{"formula": "Cu2LaGe2", "sg": "I4/mmm", "case": "r²SCAN geometry", "xc": "LAK", "G/A (ballistic) across (001) [×10¹⁵ S/m²]": 0.498, "G/A (ballistic) across (100) [×10¹⁵ S/m²]": 0.457, "G/A (ballistic) across (110) [×10¹⁵ S/m²]": 0.435, "G/A (ballistic) across (101) [×10¹⁵ S/m²]": 0.471, "G/A (ballistic) across (111) [×10¹⁵ S/m²]": 0.448}
{"formula": "Σ11 (441)/(-2-25)[1-10] asymmetric tilt grain boundary in CsCl-type IrAl", "xc": "r²SCAN", "remark": "not checked against measurements", "grain boundary formation energy [J/m^2]": 1.509, "area-normalised excess volume [Å]": 0.60}
{"formula": "gas-phase reaction GaHF2 → GaF2 + H", "xc": "PBE0-D3(BJ)", "Ga-L bond length in the reactant (L = leaving ligand, bound through H) [Å]": 1.519, "total Wiberg-Mayer bond index to the leaving ligand": 0.91, "inverse compliance constant of the breaking bond [N/m]": 262, "net Bader charge on the leaving group in the reactant [e]": -0.28, "bond snapping energy (electronic, unrelaxed fragments) [kJ mol⁻¹]": 337}
{"formula": "the gas-phase oxidative addition RhCl(CO) + CH3CH2I → Rh(C2H5)ClI(CO)", "xc": "PW6B95-D3(BJ)//ωB97X-D3(BJ)", "remark": "the same calculation in ωB97M-V missed its lab check on activation energies; backside and radical paths weren't searched", "activation enthalpy ΔH‡ at 298 K for the triplet pathway from isolated reactants [kJ mol⁻¹]": 29.3}
{"formula": "amorphous SiO2 surface with 4.1 OH groups per nm²", "case": "band of the bend of OH bonded to Si (mixed with the motion of the slab's own bonds; Si-O stretch of OH bonded to Si; the 3rd highest in wavenumber of 4 such; one mode per cell) at the reacting site before the step O-H* + SiMe2(NMe2)2 → O-SiMe(NMe2)2* + CH4, cell covering 1.5 square nanometres", "xc": "PBEsol", "remark": "not checked against measurements; one small patch, and a learned potential made the glass; less sure, as it couples to atoms that were held", "IIR per cell (E ⊥ surface) [km/mol]": 55}
{"formula": "monoclinic HfO2", "case": "La_Hf–V_O, charge 0, spin 1/2, on the O site with 3 Hf at a mean 2.08 Å, about C1 symmetry, nucleus: Hf with 7 O at 2.03 to 2.26 Å, 3.52 Å from the atom with the most spin", "xc": "r²SCAN on HSE06 geometries", "remark": "hardly checked against measurements for such a metal; the orbital term is left out, and may be large; the isotropic part lacks core polarization", "Hf-177 isotropic HFCC [MHz]": 14.0, "axial part (A∥ − A_iso)/2 of the ¹⁷⁷Hf hyperfine tensor [MHz]": 0.64}
{"formula": "low-density a-InGaZnO4 (ρ = 4.75 g/cm³)", "case": "O atom (bonded to 2 Ga and 1 Zn; 2.89 Å from the defect) at an O vacancy holding one H (charge +1; as H on metal; the missing O was bonded to 2 In and 1 Ga; nearest metals Ga at 1.7 Å, In at 2.1 Å, Zn at 3.3 Å, In at 3.4 Å and In at 3.6 Å)", "xc": "LAK on r²SCAN geometries", "remark": "such values missed their lab check; a learned potential made the glass; includes a lasting rearrangement of the glass", "¹⁷O QCC (C_Q) [MHz]": 3.98}
{"formula": "amorphous In2O3", "case": "O atom (bonded to 4 In at 2.08 to 2.41 Å), defect-free, quenched sample 4", "xc": "r²SCAN", "remark": "such values missed their lab check; a learned potential made the glass", "¹⁷O QCC (C_Q) [MHz]": -3.01, "quadrupolar asymmetry": 0.34}